First-principles data

- HfO2 (space group Pca21), Al on Hf's site next to interstitial H, charge +1, spin 1/2, about C1 symmetry, nucleus: Hf with 7 O at 2.04 to 2.23 Å, 2.04 Å from the atom with the most spin: r2SCAN on HSE06 geometries (remark: a lower, rearranged state exists; the electron may be partly the host's own) Voronoi atomic spin population ρ -0.016 electrons
- monoclinic ZrO₂ (space group P2₁/c), C-Ta pair (C_O–Ta_Zr), charge 0, spin 1/2, on the O site with 4 Zr at a mean 2.21 Å, about C1 symmetry, nucleus: Zr with 6 O at 2.04 to 2.29 Å and 1 C at 2.35 Å, 2.35 Å from the atom with the most spin: HSE06 hybrid DFT (remark: this charge is never the stable one) Voronoi atomic spin population ρ 0.079 electrons, s-orbital spin population in the atom's PAW sphere 0.013 electrons, p contribution to the site's PAW-sphere spin magnetisation 0.008 electrons, N_d↑ − N_d↓ in the atom's PAW sphere 0.045 electrons, N_f↑ − N_f↓ in the atom's PAW sphere 0.002 electrons
- zincblende GaAs, B-vacancy pair (B_Ga–V_As), charge 0, spin 1/2, about Cs symmetry, nucleus: Ga with 3 As at 2.50 to 2.62 Å and 1 Ga at 2.86 Å, 4.15 Å from the atom with the most spin, mean of 2 alike: PBEsol on HSE06 geometries (remark: this charge is never the stable one) Voronoi atomic spin population ρ 0.013 electrons
- 4H-SiC, vanadium at the Si position complexed with the C self-interstitial, 4H polytype, charge +1, spin 1, on the quasi-cubic site of Si, about C3v symmetry, nucleus: Si with 4 C at 1.86 to 1.92 Å, 3.93 Å from the atom with the most spin, mean of 3 alike: HSE06 hybrid DFT (remark: the ground state is unsure) Voronoi atomic spin population ρ 0.021 electrons, s-orbital spin population in the atom's PAW sphere 0.003 electrons, p contribution to the site's PAW-sphere spin magnetisation 0.009 electrons, N_d↑ − N_d↓ in the atom's PAW sphere 0.005 electrons
- β-Si₃N₄, Al-Ti pair (Al_Si–Ti_Si), charge 0, spin 1/2, about C1 symmetry, nucleus: Si with 4 N at 1.72 to 1.77 Å, 1.77 Å from the atom with the most spin, the higher in isotropic coupling's size of 2 such: DD-PBE0 on HSE06 geometries Voronoi atomic spin population ρ 0.000 electrons
- HfSiO4 (space group I41/amd), Al on Si's site next to Ti on Hf's site, charge +2, spin 3/2, about C1 symmetry, nucleus: Si with 4 O at 1.60 to 1.66 Å, 3.52 Å from the atom with the most spin: HSE06 hybrid DFT Voronoi atomic spin population ρ -0.009 electrons, s-orbital spin population in the atom's PAW sphere -0.004 electrons, p contribution to the site's PAW-sphere spin magnetisation -0.010 electrons, N_d↑ − N_d↓ in the atom's PAW sphere 0.002 electrons
- alpha-GaN, Ca-Sc pair (Ca_Ga–Sc_Ga), charge +1, spin 1, about Cs symmetry, nucleus: Ga with 4 N at 1.93 to 1.95 Å, 4.66 Å from the atom with the most spin, mean of 2 alike: PBEsol on HSE06 geometries Voronoi atomic spin population ρ 0.003 electrons
- zincblende InP, vacancy-H pair (V_P–Hᵢ), charge +1, spin 1/2, about Cs symmetry, nucleus: P with 4 In at 2.55 to 2.56 Å, 6.46 Å from the atom with the most spin, mean of 2 alike: HSE06 hybrid DFT (remark: this charge is never the stable one) Voronoi atomic spin population ρ 0.015 electrons, s-orbital spin population in the atom's PAW sphere 0.002 electrons, p contribution to the site's PAW-sphere spin magnetisation 0.007 electrons
- cassiterite (SnO₂), Au at the Sn position (Au_Sn), charge -1, spin 1, about D2h symmetry, nucleus: Au with 6 O at 2.13 to 2.16 Å, part of the defect and with the most spin: DD-PBE0 on HSE06 geometries (remark: the ground state is unsure) Voronoi atomic spin population ρ 1.020 electrons
- hexagonal La₂O₃ (space group P3̄m1), N-N pair (N_O–N_O), charge +3, spin 1/2, on the O site with 4 La at a mean 2.39 Å and the O site with 4 La at a mean 2.39 Å, about Ci symmetry, nucleus: La with 6 O at 2.35 to 3.04 Å and 2 N at 2.58 to 2.61 Å, 2.58 Å from the atom with the most spin, mean of 2 alike: DD-PBE0 on HSE06 geometries Voronoi atomic spin population ρ 0.036 electrons
- diamond cubic Si (space group Fd3̄m), Au-Te pair (Au_Si–Te_Si), charge +1, spin 1, about C3v symmetry, nucleus: Si with 4 Si at 2.34 to 2.36 Å, 3.86 Å from the atom with the most spin, mean of 6 alike: HSE06 hybrid DFT (remark: the ground state is unsure) Voronoi atomic spin population ρ 0.041 electrons, s-orbital spin population in the atom's PAW sphere 0.002 electrons, p contribution to the site's PAW-sphere spin magnetisation 0.011 electrons, N_d↑ − N_d↓ in the atom's PAW sphere 0.004 electrons
- 2H-AlN, Be-vacancy pair (Be_Al–V_N), charge -1, spin 1/2, about Cs symmetry, nucleus: Al with 4 N at 1.86 to 1.91 Å, 5.86 Å from the atom with the most spin, mean of 2 alike: HSE06 hybrid DFT Voronoi atomic spin population ρ 0.009 electrons, s-orbital spin population in the atom's PAW sphere 0.002 electrons, p contribution to the site's PAW-sphere spin magnetisation 0.003 electrons, N_d↑ − N_d↓ in the atom's PAW sphere 0.001 electrons
- HfZrO₄ (space group Pc), W at the Hf position (W_Hf), polar orthorhombic phase, Hf and Zr in alternate (001) planes, charge 0, spin 1, about C1 symmetry, nucleus: Zr with 7 O at 2.04 to 2.26 Å, 3.44 Å from the atom with the most spin: HSE06 hybrid DFT Voronoi atomic spin population ρ 0.005 electrons, s-orbital spin population in the atom's PAW sphere 0.002 electrons, N_d↑ − N_d↓ in the atom's PAW sphere 0.003 electrons
- zinc-blende GaP (space group F-43m), vacancy of Ga next to interstitial H, charge 0, spin 1, about C3v symmetry, nucleus: P with 4 Ga at 2.36 to 2.37 Å, 3.9 Å from the atom with the most spin, mean of 3 alike: HSE06 hybrid DFT Voronoi atomic spin population ρ 0.030 electrons, s-orbital spin population in the atom's PAW sphere 0.001 electrons, p contribution to the site's PAW-sphere spin magnetisation 0.019 electrons
- diamond-cubic Ge (space group Fd3̄m), Fe at an interstitial site (Feᵢ), at the measured lattice, charge +1, spin 3/2, about C3v symmetry, nucleus: Ge with 4 Ge at 2.44 to 2.45 Å, 4.75 Å from the atom with the most spin, mean of 3 alike: HSE06 hybrid DFT Voronoi atomic spin population ρ 0.006 electrons, s-orbital spin population in the atom's PAW sphere 0.001 electrons, p contribution to the site's PAW-sphere spin magnetisation 0.004 electrons